{"compound": "LiMn3N", "space_group": "Pm-3m", "method": "r2SCAN", "spin polarisation of the current [%]": 0.0, "lowest plasma frequency of any direction [eV]": 2.16, "highest plasma frequency of any direction [eV]": 2.16, "resistivity times mean free path [10⁻¹⁶ Ω m²]": 27.2, "resistivity times mean free path, along the best axis [10⁻¹⁶ Ω m²]": 27.2, "resistivity times mean free path, along the worst axis [10⁻¹⁶ Ω m²]": 27.2}
{"compound": "W2ReFe2", "space_group": "R-3m, no. 166", "method": "r2SCAN", "spin polarisation of the current [%]": -62, "lowest plasma frequency of any direction [eV]": 4.26, "highest plasma frequency of any direction [eV]": 4.29, "resistivity times mean free path [10⁻¹⁶ Ω m²]": 14.3, "resistivity times mean free path, along the best axis [10⁻¹⁶ Ω m²]": 13.9, "resistivity times mean free path, along the worst axis [10⁻¹⁶ Ω m²]": 15.2}
{"compound": "Mn2RhPd", "space_group": "Fm-3m, no. 225", "method": "r2SCAN", "spin polarisation of the current [%]": 24, "lowest plasma frequency of any direction [eV]": 4.65, "highest plasma frequency of any direction [eV]": 4.65, "resistivity times mean free path [10⁻¹⁶ Ω m²]": 15.3, "resistivity times mean free path, along the best axis [10⁻¹⁶ Ω m²]": 15.3, "resistivity times mean free path, along the worst axis [10⁻¹⁶ Ω m²]": 15.3}
{"compound": "Fe3Pt2Ga", "space_group": "Cmmm, no. 65", "method": "r2SCAN+rVV10", "spin polarisation of the current [%]": 48, "root-mean-square Fermi velocity [10⁵ m/s]": 4.80, "lowest plasma frequency of any direction [eV]": 4.40, "resistivity times mean free path [10⁻¹⁶ Ω m²]": 11.9, "resistivity times mean free path, along the best axis [10⁻¹⁶ Ω m²]": 9.9, "resistivity times mean free path, along the worst axis [10⁻¹⁶ Ω m²]": 14.4}
{"compound": "Fe2N", "space_group": "P-3m1", "method": "r2SCAN", "spin polarisation of the current [%]": 0.0, "lowest plasma frequency of any direction [eV]": 0.98, "highest plasma frequency of any direction [eV]": 2.32, "resistivity times mean free path [10⁻¹⁶ Ω m²]": 28.4, "resistivity times mean free path, along the best axis [10⁻¹⁶ Ω m²]": 20.6, "resistivity times mean free path, along the worst axis [10⁻¹⁶ Ω m²]": 114.7}
{"compound": "ThFe3Co2", "space_group": "P6/mmm, no. 191", "method": "r2SCAN", "spin polarisation of the current [%]": 22, "lowest plasma frequency of any direction [eV]": 3.33, "highest plasma frequency of any direction [eV]": 4.53, "resistivity times mean free path [10⁻¹⁶ Ω m²]": 14.8, "resistivity times mean free path, along the best axis [10⁻¹⁶ Ω m²]": 10.0, "resistivity times mean free path, along the worst axis [10⁻¹⁶ Ω m²]": 19.5}